We ran r2SCAN+SOC on Ge3Se4(010) in C2/m (9.3 Å thick layer) and found that its N(E) within ~0.2 eV of EF is 0.283 states/eV per atom.
We ran r2SCAN+SOC on a neutral Li interstitial in SnHf2MoS8 in C2/m (24-atom cell, from the pure elements) (remark: doubtful: it includes the strain energy of another functional's geometry) and found that its formation energy E_f is -2.53 eV.
We ran HSE06 hybrid DFT on a nanosheet of InGa5TeSe5 (remark: doubtful) and found that its electron affinity is 3.55 eV.
We ran DFT-LDA on Fe8Si(101) in I4/mmm (9.3 Å thick layer) and found that its work function is 4.61 eV.
We ran SCAN+rVV10 on a nanosheet of HfTi2Te6 in P-31m (thickness of 2 layers) (remark: doubtful) and found that its work function is 4.95 eV.
We ran r2SCAN+rVV10 on Pb4SnSe5(100) in C2/m (12.4 Å thick layer) and found that its VBM depth below vacuum is 4.72 eV.
When Au-site Zn in Cs3Au2I in P4/mmm (25% Zn doping) is calculated with DD-RSH-CAM, the calculated occupied-unoccupied gap is 0.000 eV.
We ran DFT (PBEsol) on Ga6AlP7 in Imm2 and found that its calculated largest eigenvalue gap in the neighborhood of the Fermi level is 1.464 eV and its calculated occupied-unoccupied gap is 1.464 eV.